Q: What does DFT (PBEsol) give for a (100) slab of MnP-type NiSi (thickness t = 5.2 Å)?
A: The WF is 5.0 eV.
Experimentally, NiSi (Pnma) has a work function of 4.84 eV.